Calculated properties

With r²SCAN, we obtain for BaAu3GaS4 (P21/c) a ρ$_{calc}$ of 6.65 g cm⁻³, a formation energy with respect to competing phases of 22 meV per atom and a cohesive energy of 3.86 eV/atom. With r²SCAN, we obtain for Ca$_{3}$GeHf$_{2}$ (P2$_{1}$/m) a ρ$_{calc}$ of 5.06 g cm⁻³, a formation energy with respect to competing phases of 62 meV per atom, a cohesive energy of 4.11 eV/atom and a DOS(E$_{F}$) of 0.37 per eV per atom. With r2SCAN+rVV10, we obtain for Sc$_{2}$Te$_{5}$W (P1) a ρ$_{calc}$ of 6.67 g cm⁻³, a formation energy with respect to competing phases of 246 meV per atom, a cohesive energy of 4.37 eV/atom and a DOS(E$_{F}$) of 0.05 per eV per atom. With r2SCAN+rVV10, we obtain for Mo$_{5}$NiP$_{2}$ (I4/mcm) a ρ$_{calc}$ of 9.03 g cm⁻³, a formation energy with respect to competing phases of 159 meV per atom, a cohesive energy of 5.50 eV/atom and a DOS(E$_{F}$) of 0.61 per eV per atom. Calculations on F$_{6}$NbY (P$\bar{1}$) with r2SCAN+rVV10 yield a ρ$_{calc}$ of 4.57 g cm⁻³, a formation energy with respect to competing phases of 58 meV per atom and a cohesive energy of 5.84 eV/atom. Calculations on Al$_{2}$RuSi (I$\bar{4}$) with r²SCAN yield a ρ$_{calc}$ of 4.95 g cm⁻³, a formation energy with respect to competing phases of 231 meV per atom, a cohesive energy of 4.88 eV/atom and a DOS(E$_{F}$) of 0.34 per eV per atom. With r²SCAN, we obtain for WRe2OsC2 (P3m1) a ρ$_{calc}$ of 18.33 g cm⁻³, a cohesive energy of 7.74 eV/atom and a DOS(E$_{F}$) of 0.234 per eV per atom. Calculations on As$_{4}$Bi$_{3}$Sc (R$\bar{3}$m) with r2SCAN+rVV10 yield a ρ$_{calc}$ of 8.04 g cm⁻³, a formation energy with respect to competing phases of 117 meV per atom, a cohesive energy of 3.33 eV/atom and a DOS(E$_{F}$) of 0.00 per eV per atom. With r²SCAN, we obtain for LaGa3O3 (Pc) a ρ$_{calc}$ of 6.68 g cm⁻³, a formation energy with respect to competing phases of 95 meV per atom, a cohesive energy of 5.02 eV/atom and a DOS(E$_{F}$) of 0.10 per eV per atom. Calculations on Al$_{2}$P$_{4}$Sr$_{3}$ (C2/c) with r²SCAN yield a ρ$_{calc}$ of 3.26 g cm⁻³, a formation energy with respect to competing phases of -48 meV per atom and a cohesive energy of 4.09 eV/atom. With r²SCAN, we obtain for B$_{3}$Zr (R$\bar{3}$m) a ρ$_{calc}$ of 5.54 g cm⁻³, a formation energy with respect to competing phases of 346 meV per atom, a cohesive energy of 6.52 eV/atom and a DOS(E$_{F}$) of 0.13 per eV per atom. With r2SCAN+U, we obtain for Mn3Fe8O16 (Ama2) a ρ$_{calc}$ of 4.87 g cm⁻³ and a formation energy with respect to competing phases of 44 meV per atom. Calculations on ordered W$_{0.5}$Mo$_{0.5}$O$_{2}$ (Pmc2$_{1}$) with r2SCAN+U yield a ρ$_{calc}$ of 7.35 g cm⁻³ and a formation energy with respect to competing phases of 120 meV per atom. With r2SCAN+D4, we obtain for Bi$_{2}$Sb$_{2}$Se$_{3}$ (R$\bar{3}$m) a ρ$_{calc}$ of 7.08 g cm⁻³, a formation energy with respect to competing phases of 9 meV per atom and a DOS(E$_{F}$) of 0.02 per eV per atom. With r²SCAN, we obtain for CrSi$_{3}$ (P$\bar{1}$) a ρ$_{calc}$ of 4.08 g cm⁻³, a formation energy with respect to competing phases of 101 meV per atom, a cohesive energy of 4.47 eV/atom and a DOS(E$_{F}$) of 0.15 per eV per atom. With r2SCAN+rVV10, we obtain for AlMoO$_{7}$P (R3) a ρ$_{calc}$ of 3.04 g cm⁻³, a formation energy with respect to competing phases of 51 meV per atom and a cohesive energy of 5.84 eV/atom.